At the r2SCAN+U+rVV10 level, NiFr$_{2}$Br$_{5}$ [I4mm] shows a mean Bader charge (Fr) of 0.86 e, a mean Bader charge (Ni) of 0.94 e and a mean Bader charge (Br) of -0.53 e.
According to r2SCAN meta-GGA, Zn$_{2}$PtSc [Pmmn] has a plasma frequency of 4.25 eV, a rms Fermi velocity of 5.20 ×10⁵ m/s, a resistivity times mean free path of 15.3 ×10⁻¹⁶ Ω m², a lowest plasma frequency of 3.85 eV, a highest plasma frequency of 4.50 eV and a resistivity times mean free path along best axis of 14.4 ×10⁻¹⁶ Ω m².